Computed values

formula	case	theory	remark	dopant-induced VB edge shift (host-core reference) [eV]	spectral weight retained by the valence band edge [%]	atom-projected weight of As at the valence band edge EV [%]	doping-induced conduction band edge shift (aligned at the host cores) [eV]	conduction-band-edge spectral weight after doping [%]	percentage contribution of arsenic to the conduction band minimum (CBM) [%]
2H-MoSe₂:As (P63/mmc, 6.25% Se-site substitution, [As] = 2.0×10²¹ cm⁻³)	layered bulk, neutral dopants in a periodic supercell, undoped r2SCAN+rVV10 lattice parameters, without SOC	LAK on r²SCAN+rVV10 geometries	not checked against measurements	0.283	80	10	0.064	95	0.6